Computed values

- CuPdBa2 in R3m, rhombohedral: r2SCAN+rVV10 interband imaginary permittivity ε″ at 0.5 eV 20, interband imaginary permittivity ε″ at 0.75 eV 23, interband imaginary permittivity ε″ at 1 eV 15, interband imaginary permittivity ε″ at 1.25 eV 13, interband imaginary permittivity ε″ at 1.5 eV 12, interband imaginary permittivity ε″ at 2 eV 9.3
- NpLa3Rb4Se8 in R-3m, rhombohedral: r2SCAN+rVV10 Rb 4p PDOS per atom integrated over occupied states 6.0, rubidium 4p band centre (filled states only, valence band top at zero) -11.31 eV, La 5d PDOS per atom integrated over occupied states 1.7, La 4f PDOS per atom integrated over occupied states 0.2, lanthanum 4f band centre (filled states only, valence band top at zero) -1.78 eV, Np 6d PDOS per atom integrated over occupied states 1.9